formula & system & functional & remark & harmonic vibrational frequency [cm⁻¹] \\
\hline
clean Ir(111) surface & band of the Ir-C stretch of CH2 bonded to C and Ir (one mode per cell) at the reacting site after the step ZnEt2 → ZnEt* + Et*, slab model with a cell area of 1.0 nm² & PBEsol & such values missed their lab check in r2SCAN+rVV10; the product may have lower forms & 480 \\